Formula & System & Functional & Conduction band minimum below the vacuum level [eV] \\
\hline
ZnCdCl4 & ultrathin sheet, +3.6% in-plane biaxial strain & PBE & 4.20 \\